First-principles data

ε-TiO(10-10), film thickness 11.4 Å; MACE-MPA-0 (machine-learned potential); surface energy γ 1.1 J m⁻²
CoFeB(010) (Ima2), film thickness 5.0 Å; PET-OMat-S (machine-learned potential); surface energy γ 3.2 J m⁻²
GaAlN2 (R-3m), (11-20) surface, 8.8 Å film; rSCAN (remark: doubtful: it includes the strain energy of another functional's geometry); surface energy γ 2.7 J m⁻²
TiSi (Cmmm), (100) surface, 5.4 Å film; SevenNet-l3i5 (machine-learned potential); surface energy γ 1.4 J m⁻²
orthorhombic NiGe (Pnma), (001) surface, 11.5 Å film; PBEsol; surface energy γ 1.7 J m⁻²
WC-type NbN(11-20), film thickness 8.9 Å; PBE; surface energy γ 2.9 J m⁻²
MgHg2S2Se(100) (I-4m2), film thickness 8.4 Å; PBEsol; surface energy γ 0.3 J m⁻²
PtHfSi(010) (Pnma), film thickness 5.9 Å; PBE; surface energy γ 2.2 J m⁻²
hexagonal close-packed Pd(0001), film thickness 4.6 Å; optB86b-vdW; surface energy γ 1.7 J m⁻² [expt.: Pd (fcc, Fm-3m): mean surface energy 2.1 J/m²]
Pd4S(100) (P-421c), film thickness 7.7 Å; r²SCAN (remark: doubtful: it includes the strain energy of another functional's geometry); surface energy γ 1.4 J m⁻²
NiLaSi(110) (I41md), film thickness 4.4 Å; LDA; surface energy γ 1.4 J m⁻²
VHfO4(100) (P21), film thickness 9.6 Å; PBEsol; surface energy γ 1.3 J m⁻²